Calculated properties

Hf1 O2 (No. 62) by r²SCAN -> crystallographic density D_x 10.06 g/cm3, mean nearest-neighbour (NN) spacing 2.057 Å, cell length b 3.455 Å, length of lattice vector c 3.824 Å, average nearest-neighbor distance at the 7-coordinate Hf site 2.157 Å [expt.: Hf1 O2 (phase not stated): density = 10.2 g/cm³]
Ba1 Cu4 La1 (No. 191) by r²SCAN -> crystallographic density D_x 6.502 g/cm3, mean nearest-neighbour (NN) spacing 2.764 Å, unit cell dimension a 4.359 Å, length of lattice vector c 8.233 Å, average nearest-neighbor distance at the 7-coordinate Cu site 2.891 Å
D019 MoCo3 by r²SCAN -> crystallographic density D_x 9.981 g/cm3, mean nearest-neighbour (NN) spacing 2.483 Å, unit cell dimension a 5.047 Å, length of lattice vector c 4.114 Å, average nearest-neighbor distance at the 12-coordinate Co site 2.519 Å [expt.: a = 5.13, c = 4.119 Å (κ, MgCd3 type)]
Cs2Li2OIBr (I4mm) by r²SCAN -> crystallographic density D_x 4.078 g/cm3, mean nearest-neighbour (NN) spacing 2.718 Å, unit cell dimension a 4.778 Å, length of lattice vector c 17.92 Å, average nearest-neighbor distance at the 2-coordinate Li site 2.389 Å
As3 Ga1 In3 Sb1 (No. 156) by r²SCAN -> crystallographic density D_x 5.502 g/cm3, mean nearest-neighbour (NN) spacing 2.605 Å, unit cell dimension a 4.311 Å, length of lattice vector c 14.26 Å, average nearest-neighbor distance at the 4-coordinate In site 2.686 Å
Al4 Ga1 N3 O3 (No. 25) by r²SCAN -> crystallographic density D_x 3.511 g/cm3, mean nearest-neighbour (NN) spacing 1.796 Å, unit cell dimension a 3.076 Å, cell length b 9.346 Å, length of lattice vector c 4.404 Å, average distance d_avg from Al to the 4 nearest atoms 1.831 Å
Al2 As1 B4 P5 (No. 8) by HSE -> crystallographic density D_x 3.080 g/cm3, mean nearest-neighbour (NN) spacing 2.046 Å, unit cell dimension a 18.31 Å, cell length b 3.428 Å, length of lattice vector c 5.939 Å, conventional unit-cell parameter β 108.9 degrees
As2 In3 (No. 164) by r²SCAN -> crystallographic density D_x 6.163 g/cm3, mean nearest-neighbour (NN) spacing 2.879 Å, unit cell dimension a 4.688 Å, length of lattice vector c 6.998 Å, average nearest-neighbor distance at the 7-coordinate As site 2.981 Å
Ag1 Au3 Ca2 Mg2 Zn2 (No. 5) by r²SCAN -> crystallographic density D_x 7.578 g/cm3, mean nearest-neighbour (NN) spacing 2.785 Å, unit cell dimension a 5.819 Å, cell length b 12.42 Å, length of lattice vector c 5.812 Å, conventional unit-cell parameter β 90.92 degrees
Cd1 O5 Zn4 (No. 12) by HSE -> crystallographic density D_x 7.221 g/cm3, mean nearest-neighbour (NN) spacing 2.112 Å, unit cell dimension a 10.23 Å, cell length b 3.072 Å, length of lattice vector c 7.613 Å, conventional unit-cell parameter β 119.2 degrees
In1 S1 (No. 216) by r2SCAN+D3(BJ) -> crystallographic density D_x 4.058 g/cm3, mean nearest-neighbour (NN) spacing 2.692 Å, unit cell dimension a 6.218 Å, smallest separation between any indium atom and another atom 2.692 Å [expt.: In1 S1 (Pnnm): density = 5.18 g/cm³]
Ga3Al2Bi5 (C2) by r²SCAN -> crystallographic density D_x 6.753 g/cm3, mean nearest-neighbour (NN) spacing 2.751 Å, unit cell dimension a 14.22 Å, cell length b 6.360 Å, length of lattice vector c 10.06 Å, conventional unit-cell parameter β 135.0 degrees
Cd1 F6 Tl2 Zn1 (No. 225) by HSE -> crystallographic density D_x 7.335 g/cm3, mean nearest-neighbour (NN) spacing 2.270 Å, unit cell dimension a 8.593 Å, average nearest-neighbor distance at the 12-coordinate Tl site 3.039 Å
As1 Bi1 Sb2 Sn2 Zn2 (No. 5) by r²SCAN -> crystallographic density D_x 6.078 g/cm3, mean nearest-neighbour (NN) spacing 2.592 Å, unit cell dimension a 13.97 Å, cell length b 6.245 Å, length of lattice vector c 6.266 Å, conventional unit-cell parameter β 116.5 degrees
Cd2Pt3Si (R-3m) by r²SCAN -> crystallographic density D_x 13.94 g/cm3, mean nearest-neighbour (NN) spacing 2.575 Å, unit cell dimension a 5.527 Å, length of lattice vector c 11.32 Å, average nearest-neighbor distance at the 12-coordinate Pt site 2.842 Å
Lu1 Pt1 (No. 63) by r²SCAN -> crystallographic density D_x 14.79 g/cm3, mean nearest-neighbour (NN) spacing 2.821 Å, unit cell dimension a 3.681 Å, cell length b 10.35 Å, length of lattice vector c 4.364 Å, average nearest-neighbor distance at the 7-coordinate Lu site 2.916 Å
Pt1 Sn2 (No. 58) by r²SCAN -> crystallographic density D_x 10.28 g/cm3, mean nearest-neighbour (NN) spacing 2.691 Å, unit cell dimension a 6.147 Å, cell length b 6.512 Å, length of lattice vector c 3.491 Å, average nearest-neighbor distance at the 6-coordinate Sn site 3.002 Å
Li1 Sb1 Sn1 (No. 156) by r2SCAN+rVV10 -> crystallographic density D_x 5.030 g/cm3, mean nearest-neighbour (NN) spacing 2.908 Å, unit cell dimension a 4.234 Å, average nearest-neighbor distance at the 6-coordinate Sb site 2.915 Å
Hf2 S1 Se5 Ti1 (No. 8) by r2SCAN+D3(BJ) -> crystallographic density D_x 6.450 g/cm3, mean nearest-neighbour (NN) spacing 2.563 Å, unit cell dimension a 13.85 Å, cell length b 3.668 Å, length of lattice vector c 8.796 Å, conventional unit-cell parameter β 106.6 degrees
W3Ru (Immm) by r²SCAN -> crystallographic density D_x 17.56 g/cm3, mean nearest-neighbour (NN) spacing 2.669 Å, unit cell dimension a 3.125 Å, cell length b 4.470 Å, length of lattice vector c 8.837 Å, average nearest-neighbor distance at the 8-coordinate W site 2.708 Å
Cd1 O8 Zn3 (No. 148) by HSE -> crystallographic density D_x 5.829 g/cm3, mean nearest-neighbour (NN) spacing 1.687 Å, unit cell dimension a 7.049 Å, length of lattice vector c 8.669 Å, average distance d_avg from Zn to the 6 nearest atoms 2.127 Å, average distance d_avg from Cd to the 6 nearest atoms 2.267 Å
F6 K1 Li5 (No. 12) by HSE -> crystallographic density D_x 2.522 g/cm3, mean nearest-neighbour (NN) spacing 1.938 Å, unit cell dimension a 5.292 Å, cell length b 9.410 Å, length of lattice vector c 5.258 Å, conventional unit-cell parameter β 109.2 degrees
As4 B1 Ga3 (No. 115) by HSE -> crystallographic density D_x 5.293 g/cm3, mean nearest-neighbour (NN) spacing 2.342 Å, unit cell dimension a 3.832 Å, length of lattice vector c 11.11 Å, average nearest-neighbor distance at the 4-coordinate As site 2.369 Å
Cl5 In1 K2 (No. 5) by HSE -> crystallographic density D_x 2.129 g/cm3, mean nearest-neighbour (NN) spacing 2.640 Å, unit cell dimension a 13.51 Å, cell length b 6.300 Å, length of lattice vector c 8.210 Å, conventional unit-cell parameter β 124.3 degrees